DFT results

Q: What does RPBE on rescaled r2SCAN geometries give for the substitutional In-Rh pair (both on Cu sites) in Cu [Fm$\bar{3}$m] (periodic simulation cell of 108 sites) (remark: the same calculation in r2SCAN missed its lab check on indium's pairs in Cu and Ag)?
A: The binding energy (of the most stable configuration found, positive if they attract) is 0.160 eV.